Simulation summary

Within r²SCAN, tetragonal Ge₃MoSi₃W₂ in I4mm is found to have an E_form of -0.1 eV atom⁻¹. monoclinic As₂Fe₂H₂O₁₀Pb in C2/m (spins ferromagnetic) was studied in GGA-PBE, where its E_form equals -1.2 eV atom⁻¹. orthorhombic NiPtRu₂ in Cmmm was studied in GGA-PBEsol (remark: doubtful: it includes the strain energy of another functional's geometry), where its E_form equals 0.2 eV atom⁻¹. hexagonal tungsten triselenide in P6/mmm was studied in r²SCAN (remark: doubtful: it includes the strain energy of another functional's geometry), where its E_form equals 0.2 eV atom⁻¹. tetragonal NbO₆Zr₂ in I4/mmm was studied in revPBE (remark: doubtful: it includes the strain energy of another functional's geometry), where its E_form equals -3.0 eV atom⁻¹. orthorhombic AuIn₃ in Immm was studied in MACE-MPA-0 (machine-learned potential), where its E_form equals -0.1 eV atom⁻¹. Within GGA-PBEsol, monoclinic BInN₂ in Cm is found to have an E_form of 0.0 eV atom⁻¹. Within revPBE, rhombohedral C₇PbSi₆ in R3m (remark: doubtful: it includes the strain energy of another functional's geometry) is found to have an E_form of 0.2 eV atom⁻¹. rhombohedral CGe₄HfSi₄ in R3m was studied in r²SCAN, where its E_form equals 0.4 eV atom⁻¹. hexagonal AsB₂N in P6̄m2 was studied in rVV10, where its E_form equals 0.7 eV atom⁻¹. Within PBEsol+D3, monoclinic Al₃As₄B₂Sb in Cm (remark: doubtful: it includes the strain energy of another functional's geometry) is found to have an E_form of 0.0 eV atom⁻¹. Within PW91, In2GeSiO7 in Cm (remark: doubtful: it includes the strain energy of another functional's geometry) is found to have an E_form of -1.9 eV atom⁻¹. orthorhombic AlB₂N₃ in Fmm2 was studied in MACE-MPA-0 (machine-learned potential) (remark: doubtful: it includes the strain energy of another functional's geometry), where its E_form equals -1.0 eV atom⁻¹. Within PET-OMat-S (machine-learned potential), a sheet of BiInSb2Te6 is found to have an E_form of -0.2 eV atom⁻¹. rhombohedral Br₆PbPt in R3̄m was studied in GGA-PBE, where its E_form equals -0.6 eV atom⁻¹. cubic BaTiO3 in Pm-3m was studied in GGA-PBE, where its E_form equals -3.1 eV atom⁻¹. When BaTiO3 (P4mm) is measured, the formation enthalpy is -1659.8 kJ/mol (298 K). orthorhombic O₄SiTe in Cmmm was studied in LDA, where its E_form equals -1.9 eV atom⁻¹. monoclinic ordered Ta₁.₅Nb₀.₅O₅ in Pm was studied in LDA (remark: doubtful: it includes the strain energy of another functional's geometry), where its E_form equals -3.1 eV atom⁻¹. PbSi5C5Sn in P3 was studied in PET-OMat-S (machine-learned potential), where its E_form equals 0.4 eV atom⁻¹. trigonal Ag₉AuBiIn in P3m1 was studied in PET-OMAD-S (machine-learned potential), where its E_form equals 0.0 eV atom⁻¹. Within GGA-PBEsol, orthorhombic ordered Hf₀.₇₅Zr₀.₂₅Se₂ in Cmmm is found to have an E_form of -1.0 eV atom⁻¹. tetragonal ordered Hf₀.₂₅Zr₀.₇₅S₂ in P4̄m2 was studied in revTPSS (remark: doubtful: it includes the strain energy of another functional's geometry), where its E_form equals -1.4 eV atom⁻¹. Within MACE-MPA-0 (machine-learned potential), PbTiO2S in Pmm2 (remark: doubtful: it includes the strain energy of another functional's geometry) is found to have an E_form of -1.9 eV atom⁻¹. trigonal C₃Si₂Sn in P3m1 was studied in PET-OMAD-S (machine-learned potential) (remark: doubtful: it includes the strain energy of another functional's geometry), where its E_form equals 0.5 eV atom⁻¹.